Computed values

Calculations on L12 Tl3Y with WC yield a density of states within about 0.2 eV of the Fermi energy of 0.534 states/eV per atom and an average vF of 6.626 10⁵ m/s.